When Ca₃AgGa₃Ge₂ [No. 189] is calculated with r2SCAN, the electric field gradient V_zz at Ga is -4.98 ×10²¹ V/m², the EFG asymmetry parameter η at the Ga site is 0.03, the absolute value of the nuclear quadrupole coupling constant of gallium is 20.6 MHz, the position of the highest-frequency peak in the gallium NQR spectrum is 10.3 MHz, the electric field gradient V_zz at Ge is -15.1 ×10²¹ V/m² and the EFG asymmetry parameter η at the Ge site is 0.00.
We ran r2SCAN+rVV10 on Cs₂Ag₂ThS₄ [No. 12] and found that its electric field gradient V_zz at Cs is -6.94 ×10²¹ V/m², its EFG asymmetry parameter η at the Cs site is 0.12, its absolute value of the nuclear quadrupole coupling constant of cesium is 0.575 MHz, its position of the highest-frequency peak in the cesium NQR spectrum is 0.123 MHz, its electric field gradient V_zz at Ag is -1.76 ×10²¹ V/m² and its EFG asymmetry parameter η at the Ag site is 0.38.
We ran r2SCAN on kappa-phase Zr₉Mo₄Co and found that its electric field gradient V_zz at Co is 6.77 ×10²¹ V/m², its EFG asymmetry parameter η at the Co site is 0.00, its absolute value of the nuclear quadrupole coupling constant of cobalt is 68.7 MHz and its position of the highest-frequency peak in the cobalt NQR spectrum is 14.7 MHz.
We ran r2SCAN on YGa₂Ge₂ [No. 164] and found that its electric field gradient V_zz at Y is -0.71 ×10²¹ V/m², its EFG asymmetry parameter η at the Y site is 0.00, its electric field gradient V_zz at Ga is -0.97 ×10²¹ V/m², its EFG asymmetry parameter η at the Ga site is 0.00, its absolute value of the nuclear quadrupole coupling constant of gallium is 4.00 MHz and its position of the highest-frequency peak in the gallium NQR spectrum is 2.00 MHz.
When VO₂ (vanadium(IV) oxide) [No. 29] is calculated with r2SCAN+U, the electric field gradient V_zz at V is 3.89 ×10²¹ V/m², the EFG asymmetry parameter η at the V site is 0.73, the absolute value of the nuclear quadrupole coupling constant of vanadium is 4.89 MHz and the position of the highest-frequency peak in the vanadium NQR spectrum is 0.987 MHz.
We ran r2SCAN+rVV10 on Sr₆Si₂NF [No. 225] and found that its electric field gradient V_zz at F is 0.00 ×10²¹ V/m².
We ran r2SCAN on BaMgInGe2 [I-4m2] and found that its electric field gradient V_zz at Ge is -13.0 ×10²¹ V/m², its EFG asymmetry parameter η at the Ge site is 0.63, its absolute value of the nuclear quadrupole coupling constant of germanium is 61.4 MHz and its position of the highest-frequency peak in the germanium NQR spectrum is 9.90 MHz.
When Sc₃Rh₄Ge [No. 123] is calculated with r2SCAN, the electric field gradient V_zz at Rh is 3.42 ×10²¹ V/m², the EFG asymmetry parameter η at the Rh site is 0.12, the electric field gradient V_zz at Ge is 0.93 ×10²¹ V/m², the EFG asymmetry parameter η at the Ge site is 0.00, the absolute value of the nuclear quadrupole coupling constant of germanium is 4.40 MHz and the position of the highest-frequency peak in the germanium NQR spectrum is 0.734 MHz.
We ran r2SCAN on X2-lutetium monosilicate and found that its electric field gradient V_zz at Si is 1.34 ×10²¹ V/m² and its EFG asymmetry parameter η at the Si site is 0.77.
We ran r2SCAN on Sr₄RhPt [No. 15] and found that its electric field gradient V_zz at Rh is -5.95 ×10²¹ V/m² and its EFG asymmetry parameter η at the Rh site is 0.81.
When C₂₂H₂₄S₂ [No. 2] is calculated with r2SCAN+rVV10, the electric field gradient V_zz at S is 18.5 ×10²¹ V/m², the EFG asymmetry parameter η at the S site is 0.96, the absolute value of the nuclear quadrupole coupling constant of sulfur is 31.0 MHz and the position of the highest-frequency peak in the sulfur NQR spectrum is 17.7 MHz.
We ran r2SCAN on Sr₂InN₂ [No. 64] and found that its electric field gradient V_zz at In is 20.1 ×10²¹ V/m², its EFG asymmetry parameter η at the In site is 0.95, its absolute value of the nuclear quadrupole coupling constant of indium is 376 MHz and its position of the highest-frequency peak in the indium NQR spectrum is 57.8 MHz.